DFT results

compound	case	functional	remark	quadrupole coupling C_Q of ¹⁷O [MHz]
melt-quenched amorphous InGaZnO4 (quench rate 270 K/ps)	O atom (bonded to 2 Ga and 1 Zn at 1.89 to 2.03 Å), defect-free, quenched sample 7	HSE06 on r2SCAN geometries	such values missed their lab check; a learned potential made the glass; the sign means little, as η is near 1	5.14